Calculated properties

Q: What does r2SCAN meta-GGA give for Sr2CaOs9Pt3Sb36 in P-3?
A: The bulk modulus is 106 GPa.

Q: What does DFT (PBEsol) give for silver tantalum oxide (AgTa3O8) in P-1?
A: The density is 7.70 g/cm³ and the energy above competing phases is 21 meV/atom.

Task: estimate the HSEsol result for lanthanum beryllium oxide (La2BeO4) in P21/c.
Answer: magnetic moment 0.00 μB per atom

Q: What does r2SCAN meta-GGA give for ScZrCN in R3m?
A: The bulk modulus is 213 GPa.

Q: What does HSE06 hybrid DFT give for BiGeTe3 in R-3?
A: The calculated least direct gap is 0.83 eV.

Task: estimate the r2SCAN+rVV10 result for the (001) facet of TiSiTe in P4/nmm.
Answer: surface energy 0.24 J/m²

Q: What does r2SCAN meta-GGA give for CaPb3TeS3 in Pm-3m?
A: The shear modulus is 31 GPa and the Young's modulus is 77 GPa.

Q: What does r2SCAN meta-GGA give for KDyF4 in P4/mmm (remark: 4f levels left out)?
A: The calculated band gap is 7.20 eV.

Task: estimate the HSE06 hybrid DFT result for Sb2TeS2 in Pnma (carriers: electrons).
Answer: electron mass in HSE06, in the lightest direction 0.23 mₑ, electron mass in HSE06, in the heaviest direction 1.24 mₑ, assured density-of-states mass of the electrons in HSE06 0.83 mₑ, complexity factor of the electrons in HSE06 2.7, assured complexity factor of the electrons in HSE06 2.4 and least vertical distance from the electrons' band to the next, near its edge, in HSE06 0.05 eV

Q: What does r2SCAN, harmonic give for cobalt phosphide (Co3P) in P4/nmm?
A: The top of the phonon spectrum by r2SCAN is 448 cm⁻¹, the lowest phonon among the waves that double the cell (negative if imaginary) by r2SCAN is 11 cm⁻¹, the ratio of the lowest phonon gap's upper edge to its lower (1 if there is no gap) by r2SCAN is 1.22 and the harmonic heat capacity per volume at 298 K by r2SCAN is 3.23 MJ/(m³·K).

Q: What does r2SCAN meta-GGA give for Sc2Zr2GeO6(BO3)2 in C2?
A: The density is 4.56 g/cm³, the energy above competing phases is 84 meV/atom and the cohesive energy is 6.79 eV/atom.

Task: estimate the DFT (PBEsol) result for titanium niobium gallium hydride (Ti2NbGaH) in P4/mmm.
Answer: magnetic moment 0.00 μB per atom

Task: estimate the r2SCAN+rVV10 result for Li5Te4I in I4/mmm.
Answer: magnetic moment 0.00 μB per atom

Q: What does Boltzmann equation in PET-MAD, on a structure that the potential relaxed and DFT didn't give for Li12N2Cl3F3 in Ia-3d (temperature: 300)?
A: The share of the lattice thermal conductivity that is tunnelling between modes at 300 K by the Boltzmann equation in a learned potential is 50.38 %, the share of the heat-carrying phonons' scattering that is by four-phonon collisions at 300 K by the Boltzmann equation in a learned potential is 14.7 %, the free path beyond which half of the heat is carried at 300 K by the Boltzmann equation in a learned potential is 9.6 nm, the lattice thermal conductivity along a at 300 K by the Boltzmann equation in a learned potential is 1.58 W/(m K), the lattice thermal conductivity along b at 300 K by the Boltzmann equation in a learned potential is 1.58 W/(m K) and the lattice thermal conductivity along c at 300 K by the Boltzmann equation in a learned potential is 1.58 W/(m K).

Q: What does r2SCAN+rVV10 give for osmium silver boride (Os3AgB2) in P-6m2?
A: The bulk modulus is 272 GPa.

Task: estimate the r2SCAN meta-GGA result for NiCu2Al6 intermetallic in I4/mmm.
Answer: volume 15.4 Å³ per atom

Q: What does Boltzmann equation in r2SCAN+U give for cesium molybdenum oxide (CsMo3O8) in P-3m1 (temperature: 300)?
A: The mean width of the phonons, as a share of their frequency, at 300 K by the Boltzmann equation in r2SCAN+U is 17.17 %.

Task: estimate the AMSET without the carriers' screening of phonons (r2SCAN's bands fitted to HSE06's, with spin-orbit coupling) result for TlSe-type TlInS2 in I4/mcm (temperature: 600, bands: hse06, carriers: holes, doping: 19).
Answer: Seebeck coefficient with 10¹⁹ holes per cm³ at 600 K by AMSET 330 μV/K, peak power factor with holes at 600 K by AMSET 2.6 μW/(cm K²), peak power factor with holes at 600 K by AMSET along the best axis 3.3 μW/(cm K²), ratio of the best axis's peak power factor with holes at 600 K by AMSET to the worst axis's at that doping 2.7 and peak figure of merit with holes at 600 K for an assumed lattice 0.14

Task: estimate the Boltzmann equation in the hybrid HSE06, with Li's mass set to 1 result for LiPN2 in I-42d (temperature: 300, mass of: Li, mass: 1.0).
Answer: mean lattice thermal conductivity at 300 K by the Boltzmann equation in HSE06, with one element's mass changed 123.25 W/(m K), lattice thermal conductivity in its best direction at 300 K by the Boltzmann equation in HSE06, with one element's mass changed 139.95 W/(m K), lattice thermal conductivity in its worst direction at 300 K by the Boltzmann equation in HSE06, with one element's mass changed 114.90 W/(m K), ratio of the best direction's lattice thermal conductivity to the worst's at 300 K by the Boltzmann equation in HSE06, with one element's mass changed 1.22, mean lattice thermal conductivity with one isotope of each element at 300 K by the Boltzmann equation in HSE06, with one element's mass changed 123.56 W/(m K) and mean width of the phonons, as a share of their frequency, at 300 K by the Boltzmann equation in HSE06, with one element's mass changed 0.41 %

Task: estimate the r2SCAN+rVV10 result for thallium tungsten oxide (Tl4WO5) in I4.
Answer: shear modulus 23 GPa and Young's modulus 61 GPa

Task: estimate the HSE06 hybrid DFT result for SiTe2O8 in P2.
Answer: magnetic moment 0.00 μB per atom

Task: estimate the r2SCAN meta-GGA result for lithium magnesium gallium telluride (LiMg2GaTe4) in I-42m.
Answer: magnetic moment 0.00 μB per atom

Task: estimate the r2SCAN meta-GGA result for Sr3CaB8O16 in P2.
Answer: formation energy -2.91 eV per atom

Q: What does r2SCAN+U+rVV10 give for KCoO2 in I-42d?
A: The formation energy is -1.40 eV per atom.